Calculated properties

* In₂O₃ (amorphous), O atom (bonded to 4 In; 3.68 Å from the defect) at an O vacancy (charge +2; the missing O was bonded to 4 In; nearest metals In at 2.0 Å, In at 2.4 Å, In at 2.5 Å, In at 2.7 Å and In at 3.2 Å): HSE06 on r²SCAN geometries (remark: such values missed their lab check; a learned potential made the glass; includes a lasting rearrangement of the glass) quadrupole coupling C_Q of ¹⁷O 2.27 MHz
* reaction Ti(CH3CH(CH2)CH3)CpCl2* → Ti(CH3C(CH2)CH3)CpCl2* + H* on Al-terminated Al3Ti(110): harmonic transition-state theory on rev-vdW-DF2 (remark: this method missed its lab check on barriers; the barrier may be too low, as DFT didn't follow the whole path) log10 of the forward rate constant in s⁻¹ (200 °C) 5.6, log10 of the forward rate constant in s⁻¹ (300 °C) 6.9, log10 of the forward rate constant in s⁻¹ (400 °C) 7.8, log10 of the backward rate constant in s⁻¹ (300 °C, per site at unit coverages) 10.1
* the gas-phase dissociation YBr2⁻ → YBr + Br⁻: ωB97M-V//ωB97X-D3(BJ) (remark: not checked against measurements) dissociation energy at 0 K 2.64 eV
* melt-quenched amorphous InGaZnO₄ (quench rate 3 K/ps), In atom (bonded to 6 O; 3.88 Å from the defect) at interstitial H (charge -1; as a hydroxyl; nearest metals Ga at 2.4 Å, Zn at 2.6 Å, Ga at 2.6 Å, In at 2.7 Å and In at 2.9 Å): DFT (r2SCAN) (remark: not checked against measurements; a learned potential made the glass; metals trap two of the electrons, and in HSE06 such forms are almost never as stable as charge +1; includes a lasting rearrangement of the glass; without the cell's charged background, about 0.2 eV higher per unit of positive charge; with the core hole its sign may differ) initial-state In 1s binding-energy shift (relative to its element's mean in the defect-free film) -0.04 eV, initial-state In 1s binding-energy shift (relative to the same atom without the defect) 0.15 eV
* electron-induced loss of a singly charged chlorine cation from gas-phase TeCl(NH₂) leaving neutral Te(NH₂) and 2 free electrons: CCSD(T)//ωB97X-D3(BJ) (remark: not checked against measurements) thermochemical threshold energy at 0 K 15.65 eV
* rutile tin dioxide, substitutional magnesium on the tin site (MgSn), charge 0, spin 1, about C2v symmetry, nucleus: Sn with 6 O at 2.05 to 2.08 Å, 4.82 Å from the atom with the most spin, mean of 4 alike: r²SCAN on HSE06 geometries (remark: the isotropic part lacks core polarization) isotropic ¹¹⁹Sn hyperfine coupling a 11.8 MHz, axial ¹¹⁹Sn hyperfine coupling b (A∥ = a + 2b) -0.25 MHz
* Al(acac)I2 adsorbed on Al-terminated θ-CuAl2(001), acac: acetylacetonate: r²SCAN+rVV10//rev-vdW-DF2 (remark: the same calculation in rev-vdW-DF2 missed its lab check on binding energies; an adsorbate has partly split) harmonic free energy of adsorption at 10 Pa (200 °C) -0.73 eV, harmonic free energy of adsorption at 10 Pa (300 °C) -0.40 eV, harmonic free energy of adsorption at 10 Pa (400 °C) -0.08 eV
* HF* on O-precovered Ru(0001), 9.8 O nm⁻², periodic surface cell of 1.02 square nanometres: rev-vdW-DF2 (remark: this method missed its lab check on clean surfaces; it binds differently on the clean surface) change in adsorption energy from the clean surface (positive if weaker) -0.24 eV
* C dangling bond with three Si neighbors and an added F atom near the 4H-SiC(0001)/Al₂O₃ interface, d = 1.0 Å into 4H-SiC, interface 2: Al₂O₃/C-face 4H-SiC(000-1): hybrid DFT (HSE06) (remark: one site in one model) net spin moment (charge state -2) 0.00 μB, length of the F atom's shortest bond, to C (charge state -2) 1.455 Å, intrinsic atomic orbital (IAO) charge of the F atom (charge state -2) -0.31 e
* diamond cubic silicon, carbon at a substitutional site neighboring sulfur at a substitutional site (CSi–SSi), charge +1, spin 1/2, about C3v symmetry, nucleus: S with 3 Si at 2.30 to 2.31 Å, part of the defect, 3.21 Å from the atom with the most spin: hybrid DFT (HSE06) (remark: sensitive to the k-mesh; the isotropic part lacks core polarization) isotropic ³³S hyperfine coupling a 27.2 MHz, axial ³³S hyperfine coupling b (A∥ = a + 2b) 1.31 MHz
* clean Ge-terminated Si(001)-(2×1), reaction P (adatom) + Ge (top layer) → P (top layer) + Ge (adatom) (an adatom's exchange into the top layer), 2.36 nm² simulation cell: RPBE//r²SCAN+rVV10 (remark: not checked against measurements) activation barrier 0.62 eV, reverse barrier 1.05 eV
* gas-phase dissociation TeMe(SiH3) → Te(SiH3) + CH3: ωB97M-V//ωB97X-D3(BJ) (remark: not checked against measurements) bond dissociation energy at 0 K 2.17 eV